Computed values

| formula | space group | case | functional | remark | result |
|---|---|---|---|---|---|
| rhombohedral CsK2InCl6 | R3, no. 146 | neutral In vacancy defect (VIn), calculated in a cell of 40 atoms | DFT-HSE06 | - | mean outward displacement of first-shell atoms from the defect site -0.031 Å; maximum host-atom displacement 1.505 Å |
| LiNbO2 | P63/mmc | Ir substituting for Li, 5.56% Ir | DFT-HSE06 | - | calculated largest gap near E_F 2.270 eV; calculated energy gap between occupied and unoccupied states 2.270 eV; total spin moment per cell 2 Bohr magnetons; largest local spin magnetic moment μ_spin 1.465 Bohr magnetons |
| orthorhombic ordered Sc0.4Ga0.2Al0.4N | Imm2, no. 44 | neutral Al vacancy defect (VAl) (site 2 of 2), calculated in a cell of 50 atoms | DFT-PBEsol | - | calculated largest gap near E_F 1.655 eV; calculated energy gap between occupied and unoccupied states 0.273 eV |
| Rb3TaSe2Po2 | Fmm2 | (110) surface, 8.5 Å film | SCAN+rVV10 | - | ionization potential 4.99 eV |
| orthorhombic RhPt3In | Cmcm, no. 63 | - | DFT-HSE06 | - | N(E) within ~0.2 eV of E_F 0.631 states/eV per atom |
| CeSiO4 | I41/amd | (100) surface, 10.5 Å film | DFT-PBEsol | - | ionization potential 7.12 eV |
| CoNiCu3 | R3m | (11-20) surface, 5.0 Å film | SOGGA | - | magnetic moment per atom 0.43 μB/atom |
| NiWO4 | P21/c | (010) surface, 9.3 Å film | BEEF-vdW | - | electron affinity 6.36 eV |
| triclinic Pb3CdSSe3 | P1, no. 1 | Ag incorporated on the Cd sublattice (AgCd), 1 in every 4 substituted | DFT-PBEsol | - | calculated largest gap near E_F 0.531 eV; calculated energy gap between occupied and unoccupied states 0.000 eV |
| Ag3Al | C2/c | (001) surface, 7.0 Å film | mBEEF | - | calculated band gap E_g 0.00 eV |
| tetragonal ordered NbNiGe0.5Si0.5 | P4mm, no. 99 | - | DFT-r2SCAN | - | cell parameter a 3.584 Å; c-axis length 6.475 Å |
| tetragonal ordered Zn2PBr0.5Cl0.5 | I-4, no. 82 | - | PBEsol+D3(BJ) | - | effective mass of electrons 0.17 m0 |
| Pd4Au3Sn2 | C2/m | (001) surface, 8.4 Å film | DFT-r2SCAN | - | N(E) within ~0.2 eV of E_F 0.440 states/eV per atom |
| tetragonal Ba4SbSe2Br | I4/mmm, no. 139 | neutral native Sb interstitial (Sb_{i}), calculated in a cell of 32 atoms | DFT-PBEsol | - | maximum host-atom displacement 2.393 Å |
| La4BiAsSe2 | P2/m | neutral La interstitial, 32-atom cell | DFT-HSE06 | - | N(E) within ~0.4 eV of E_F 0.373 states/eV per atom |
| CoS | P-3m1 | Fe substituting for Co, 1 in 18 | DFT-r2SCAN | - | cell parameter a 3.304 Å; c-axis length 5.210 Å; average distance from the impurity site to the 8 nearest atoms 2.379 Å; relative variation of the volume per atom -0.081 % |
| VMo6 | R-3m | - | DFT-HSE06 | - | N(E) within ~0.4 eV of E_F 0.412 states/eV per atom |
| La4YSe5 | I4/m | (001) surface, 9.0 Å film | r²SCAN+SOC | doubtful | N(E) within ~0.2 eV of E_F 0.493 states/eV per atom |
| tetragonal Sn4S5 | I4/m, no. 87 | - | DFT-PBEsol | - | cell parameter a 8.795 Å; c-axis length 5.542 Å; mass per unit volume 4.920 g/cm^3; average nearest-neighbor distance 2.687 Å; minimum nearest-neighbour distance 2.684 Å |
| monoclinic Mg7AuC12 | Cm, no. 8 | well-separated dopants | PBE0 | - | calculated largest gap near E_F 1.923 eV; calculated energy gap between occupied and unoccupied states 1.923 eV |
| monoclinic ordered Ba0.5Ca0.5ZnSn | C2/m, no. 12 | - | DFT-r2SCAN | doubtful: it relaxed to a cell whose proportions differ from the given one's by over 8% | average volume per atom 28.0 A^3/atom |
| rhombohedral ordered Hg0.25Zn0.75Se0.5Te0.5 | R3m, no. 160 | - | DFT (LDA) | doubtful: it includes the strain energy of another functional's geometry | formation energy -0.39 eV per atom |
| trigonal ordered GaP0.25As0.5Sb0.25 | P3m1, no. 156 | Te incorporated on the Sb sublattice (TeSb) (site 1 of 2), 1 in every 6 substituted | DFT-PBEsol | - | ΔE_sub 0.26 eV |
| triclinic TiMo2NbC4 | P-1, no. 2 | neutral C vacancy defect (VC) (next to 3 Mo, 2 Nb and 1 Ti), relative to the pure elements, supercell of 32 atoms | DFT-PBEsol | - | E_f -0.46 eV |